First-principles data

La2NiAuC (P4/mmm); r2SCAN; Vzz at the La nucleus -27.5 ×10²¹ V/m²; EFG asymmetry (La) 0.22; magnitude of the La quadrupole coupling constant 137 MHz; highest zero-field quadrupole resonance frequency of the La nuclei 29.2 MHz; Vzz at the Ni nucleus -5.48 ×10²¹ V/m²; EFG asymmetry (Ni) 0.00
Y2FeNi3P4 (P-4m2); r2SCAN; Vzz at the Y nucleus 0.61 ×10²¹ V/m²; EFG asymmetry (Y) 0.37; Vzz at the Fe nucleus 0.23 ×10²¹ V/m²; EFG asymmetry (Fe) 0.62
Cs2Ru(NO)Cl5·2H2O (P21/c); r2SCAN; Vzz at the Ru nucleus 7.29 ×10²¹ V/m²; EFG asymmetry (Ru) 0.04; magnitude of the Ru quadrupole coupling constant 81.0 MHz; highest zero-field quadrupole resonance frequency of the Ru nuclei 24.3 MHz; Vzz at the N nucleus -2.74 ×10²¹ V/m²; EFG asymmetry (N) 0.20
Ag2Au5Zn3 (C2/c); r2SCAN; Vzz at the Ag nucleus -3.12 ×10²¹ V/m²; EFG asymmetry (Ag) 0.88
SrAg2MgF6 (P21/c); r2SCAN; Vzz at the Ag nucleus -4.10 ×10²¹ V/m²; EFG asymmetry (Ag) 0.57; Vzz at the Sr nucleus 3.34 ×10²¹ V/m²; EFG asymmetry (Sr) 0.43; magnitude of the Sr quadrupole coupling constant 24.7 MHz; highest zero-field quadrupole resonance frequency of the Sr nuclei 4.05 MHz
Na2Cd2Se2S (C2/m); r2SCAN+rVV10; Vzz at the Se nucleus -4.26 ×10²¹ V/m²; EFG asymmetry (Se) 0.07; Vzz at the S nucleus 12.0 ×10²¹ V/m²; EFG asymmetry (S) 0.05; magnitude of the S quadrupole coupling constant 20.1 MHz; highest zero-field quadrupole resonance frequency of the S nuclei 10.0 MHz
Eu2GeS4 (P21/m); r2SCAN; Vzz at the Ge nucleus -0.90 ×10²¹ V/m²; EFG asymmetry (Ge) 0.51; magnitude of the Ge quadrupole coupling constant 4.29 MHz; highest zero-field quadrupole resonance frequency of the Ge nuclei 0.699 MHz
YRhGa (Pnma); r2SCAN; Vzz at the Y nucleus 2.90 ×10²¹ V/m²; EFG asymmetry (Y) 0.32; Vzz at the Rh nucleus 10.6 ×10²¹ V/m²; EFG asymmetry (Rh) 0.13; Vzz at the Ga nucleus 5.35 ×10²¹ V/m²; EFG asymmetry (Ga) 0.85